the Cl-loss channel forming ZrCl₂(OAc)⁻ in DEA to gaseous ZrCl₃(OAc) was studied in CCSD(T)//ωB97X-D3(BJ) (remark: not checked against measurements; a ground state's spin is unsure), where its thermochemical threshold E_th(0 K) equals 3.71 eV.
Within rev-vdW-DF2, MoO₂Br₂(ads) → MoOBr₂(ads) + O(ads) on Mo(321) at a CO precoverage of 7.2 nm⁻² (1.11 nm² cell) (remark: the layer rearranges into a higher form than its reference, and a lower one may exist) is found to have a stretched Mo-O bond length in the TS geometry (bond breaking) of 2.58 Å, a magnitude of the TS imaginary frequency with the slab atoms held fixed of 116 cm-1, a total net Bader charge of the adsorbed species in the TS geometry of -2.18 e and a zero-point energy correction to the forward activation energy of -0.02 eV.
an O vacancy near the interface of amorphous HfO₂ on one-layer WS₂ (6.1 Å into the amorphous HfO2 from interface 1, total charge 0, reaction: the O vacancy + H2 → 2 H on its cations) was studied in HISS (remark: one path at one site in one model; the H2 is bound to the site; not checked against measurements), where its E_a (forward) equals 0.16 eV, its E_a,rev equals 1.90 eV and its reaction energy (negative = exothermic) equals -1.74 eV.
CH₃CH₂OH* + O* → CH₃CH₂O* + OH* over Ru(0001) at an O precoverage of 9.8 per nm² (1.02 nm² cell) was studied in harmonic transition-state theory on optB88-vdW//rev-vdW-DF2 (remark: the same calculation in rev-vdW-DF2 missed its lab check on clean surfaces' barriers), where its log10 of the reverse rate constant in s⁻¹ at 300 °C, per site at unit coverages equals 12.3.